According to RPBE//rev-vdW-DF2, CCHCCHCHCC* dissociation into CCHCHCCHC* and C* on Ru(0001) has an intrinsic activation energy of the surface step, from the adsorbed reactant of 1.17 eV.

At the rev-vdW-DF2 level, the elementary step CH₂N* + * → CH₂* + N* on RuAl(100) with Al termination (remark: this method missed its lab check) shows an intrinsic activation energy of the surface step, from the adsorbed reactant of 1.71 eV.

According to r2SCAN+rVV10//rev-vdW-DF2, the reaction CHCO* → CHC* + O* on Cu(111) (remark: the same calculation in rev-vdW-DF2 missed its lab check) has an intrinsic activation energy of the surface step, from the adsorbed reactant of 2.19 eV.

According to r2SCAN+rVV10//rev-vdW-DF2, CHOH(ads) → CH(ads) + OH(ads) on Rh(211) (remark: the same calculation in rev-vdW-DF2 missed its lab check; the slab's lower magnetic state isn't used) has an intrinsic activation energy of the surface step, from the adsorbed reactant of 0.92 eV.

At the r2SCAN+rVV10//rev-vdW-DF2 level, the reaction Al(CH3)F2* → Al(CH3)F* + F* on Al-terminated Al3Ta(110) (remark: the same calculation in rev-vdW-DF2 missed its lab check; the top lies below the separated reactants or products) shows an intrinsic activation energy of the surface step, from the adsorbed reactant of 0.75 eV and a transition-state energy referenced to the vapor-phase reactant of -1.63 eV.

According to rev-vdW-DF2, the elementary step Ta(NH₃)Cl₃* → Ta(HCl)(NH₂)Cl₂* on the N termination of ε-TaN(10-11) (remark: this method missed its lab check) has an intrinsic activation energy of the surface step, from the adsorbed reactant of 2.15 eV.

At the rev-vdW-DF2 level, NH₃* dissociation to NH₂* and H* on the Mo(110) surface at a Cp precoverage of 1.7 nm⁻² (1.75 nm² of surface per periodic cell) (remark: this method missed its lab check on clean surfaces' barriers) shows an intrinsic activation energy of the surface step, from the adsorbed reactant of 0.76 eV and a reverse barrier height, Eb,rev, from products at infinite separation on the surface of 1.68 eV.

At the r2SCAN+rVV10//rev-vdW-DF2 level, SiFI₃* → SiFI₂* + I* on the Si-terminated tetragonal MoSi₂(112) surface (remark: the same calculation in rev-vdW-DF2 missed its lab check; an adsorbate has partly split) shows an intrinsic activation energy of the surface step, from the adsorbed reactant of 0.01 eV.